## clean Ge(001) 2×1, reaction Si3H8(g) → Si3H7* + H* (dissociative adsorption) at the two atoms of one dimer (bare Ge and bare Ge), A = 2.56 nm² per surface cell
r2SCAN+rVV10 results
R(Si-Ge) in the transition-state geometry, new bond: 2.80 Å
R(H-Ge) in the transition-state geometry, new bond: 1.71 Å
transition-state interatomic distance of the Si–H bond broken in the reaction: 1.73 Å
lower bound on the TS imaginary frequency: 184 cm⁻¹

## N on Ge's site with added H near the interface of GeO2 on Ge(001), 4.0 Å into the Ge from interface 1
HSE06 results
remark: one site in one model; not checked against measurements
Eb(H) at constant q = 0 (vs. free H atom, Eb > 0 means bound): 3.17 eV
Eb(H) at constant q = -1 (vs. free H atom, Eb > 0 means bound): 2.58 eV
H binding energy with respect to the isolated atom, Fermi energy at the valence-band edge of Ge (positive if binding is favourable): 3.17 eV
H detachment energy to a free atom (electron chemical potential at Ge midgap, positive if bound): 2.87 eV
binding energy relative to an isolated H atom with the Fermi level at the Ge conduction band minimum (positive = bound): 2.75 eV